Calculated properties

Sb2O3 (P21/c) by r2SCAN+rVV10 → calculated band-gap energy 3.18 eV [measured: Sb2O3 (phase not stated): band gap 4.2 eV]
SiC (Pnma, No. 62) by HSE06 → calculated band-gap energy 3.23 eV [measured: SiC (4H, P63mc): band gap 3.25 eV (indirect)]
V2W3O12 (Pbcn) by r2SCAN → calculated band-gap energy 0.46 eV
Ti4Hg2Zn3 (I4/mmm) by r2SCAN → calculated band-gap energy 0.00 eV
Sc₁₇InTe₉S₁₈ (Imm2, No. 44) by HSEsol → calculated band-gap energy 1.50 eV
Hf₃AsN₃ (C2/m, No. 12), start: HSE06 by G0W0 from HSE06 with spin-orbit coupling → calculated band-gap energy 1.12 eV
Mn₂CrMo₂O₁₂ (Pbcn, No. 60) by HSE06 → calculated band-gap energy 2.25 eV
SrO₂·8H₂O (P2/c, No. 13) by HSE06 → calculated band-gap energy 5.60 eV